DFT results

CuPt-ordered Ga₂AsSb (112̄0) (6.3 Å film) was studied in LDA, where its work function φ equals 4.99 eV.
The (110) surface of PtNi3 [C2/m] (8.8 Å film) was studied in PET-OMat-S (machine-learned potential), where its surface energy equals 2.24 J/m2.
Within r2SCAN+rVV10, an atomically thin sheet of beta-H₂NiO₂ (2 layers) is found to have an EA of 0.94 eV.
Within PBE, Bi substituting for Ge in Ge3Si3N8 [P-6] (1 in 6) (remark: doubtful: it includes the strain energy of another functional's geometry) is found to have a ΔE_sub of 4.78 eV.
Within PBEsol, monoclinic ReMo₂WS₈ [#6] (remark: doubtful) is found to have a density of states within about 0.4 eV of the Fermi energy of 0.317 states/eV per atom.
cubic Bi₄Pt₄GdLa₃ [#215] was studied in r²SCAN, where its Γ-point frequency of the computational cell's topmost phonon branch equals 148.8 1/cm, its max. atomic spin moment ms equals 7.048 μB and its ΔE_mix vs. F4̄3m GdPtBi and F4̄3m LaPtBi equals 4.685 meV per atom.
Within PBEsol, the (11-20) surface of AlInO3 [R3c] (7.7 Å film) is found to have an EA of 4.84 eV.
orthorhombic SiGe (110) [#44] (6.9 Å film, hydrogen-capped) was studied in LDA, where its EA equals 3.20 eV.
Si2CGe [P3m1] was studied in PBE, where its density of states within about 0.4 eV of the Fermi energy equals 0.212 states/eV per atom.
Within rev-vdW-DF2, Sb on the W site (Sb_W) in hexagonal MoWSe₄ [#187] (under +2.4% of biaxial strain in the (0001) plane, 1 in 4) is found to have a lattice constant a of 3.358 Å, a length of lattice vector c of 12.93 Å, an avg. dopant–NN distance (6 neighbors) of 2.690 Å and a relative change in mean atomic volume of -0.243 %.
Within SevenNet-l3i5 (machine-learned potential), Sb on the As site (Sb_As) (next to 4 In) in trigonal Ga₃In₃P₄As₂ [#156] (1 in 6) is found to have a ΔE_sub of 0.56 eV.
CoCu2 [P-3m1] was studied in EAM (force field), where its min. optical phonon freq. at Γ (imag. as negative) equals 94.38 1/cm.
An atomically thin sheet of trigonal MoSeTe [#164] (1 layer) was studied in optB88-vdW (remark: doubtful), where its ionization energy equals 4.22 eV.
Within r²SCAN, monoclinic NbTa₂C₃ (100) [#12] (6.7 Å film) is found to have a density of states within about 0.2 eV of the Fermi energy of 0.310 states/eV per atom.
orthorhombic Ta₂PdSe₅ [#63] was studied in PBE+D3(BJ), where its density of states within about 0.4 eV of the Fermi energy equals 0.252 states/eV per atom.
Within HSE06@PBE, a neutral S vacancy (site 1 of 3) in Zn2SSe [P3m1] (48-atom cell) is found to have a calculated widest band gap in the vicinity of the Fermi level of 1.828 eV and a calculated energy gap between occupied and unoccupied states of 1.828 eV.
Within HSEsol, orthorhombic GaIn₂As₂Sb (100) [#44] (8.6 Å film) is found to have an EA of 3.74 eV.
Within PBEsol, CsCl-type ZnLa [#221] is found to have a density of states within about 0.4 eV of the Fermi energy of 0.916 states/eV per atom.
Within r²SCAN, the (100) surface of PdSeS [Pca21] (11.4 Å film) is found to have a work function φ of 5.20 eV.
The neutral Si vacancy (V_Si) (site 2 of 8) in monoclinic GeSi₂ [#8] (36-atom cell) was studied in PBEsol (remark: doubtful), where its cell spin magnetic moment equals 0.446 μB and its max. atomic spin moment ms equals 0.116 μB.
Within PBEsol+D3(BJ), GaP (110) (3.8 Å film) is found to have an EA of 3.86 eV. Experimentally, the (110) surface of GaP (F-43m) has an electron affinity of 3.45 eV (single crystal, (110) face, cleaved surface, approximate preliminary value, photoemission).
Within MS2, the neutral Ga vacancy (V_Ga) (site 2 of 3) in monoclinic AlGaAs₂ [#8] (36-atom cell) is found to have a calculated widest band gap in the vicinity of the Fermi level of 0.990 eV and a calculated energy gap between occupied and unoccupied states of 0.000 eV.
Within PBE, orthorhombic NiIrSi₂ [#26] is found to have a lattice constant a of 3.299 Å, a length of lattice vector b of 5.979 Å, a length of lattice vector c of 5.432 Å, a theoretical density of 9.517 g/cm^3, an average nearest-neighbor distance of 2.345 Å and a minimum atomic pair distance r_min of 2.320 Å.
Within PBEsol, orthorhombic GeSiO₄ (100) [#65] (6.1 Å film) is found to have a surface energy of 1.03 J/m2.
Within PBE, NiAs-type CrTe (112̄0) (8.2 Å film) is found to have a surface energy of 0.45 J/m2.
Within LDA, trigonal ZnMnSe₂ [#164] (remark: doubtful: it includes the strain energy of another functional's geometry) is found to have a heat of formation of -0.35 eV/atom.
rhombohedral Mg₂SSe [#166] was studied in HSE03, where its calculated E_gap equals 2.59 eV.
Within PBEsol, C on the N site (C_N) (site 3 of 3) in hexagonal Nb₄TaN₅ [#187] (5% C) is found to have a density of states within about 0.4 eV of the Fermi energy of 0.214 states/eV per atom.
Within GLLB-SC, an atomically thin sheet of HgSbSe₂S is found to have a hole effective mass (harmonic mean over directions) of 0.318 m_e.
Within MACE-MPA-0 (machine-learned potential), the (11-20) surface of Al4PAs2Sb [R3m] (4.1 Å film) is found to have a surface energy of 0.55 J/m2.
BiSi2NbO8 [I-4m2] was studied in SevenNet-0 (machine-learned potential), where its heat of formation equals -2.29 eV/atom.
Within PBEsol, the neutral Ti vacancy (V_Ti) in orthorhombic TiBaO₃ (under -1.6% of biaxial strain in the (001) plane, 30-atom cell) is found to have a cell spin magnetic moment of 3.995 μB and a max. atomic spin moment ms of 0.390 μB.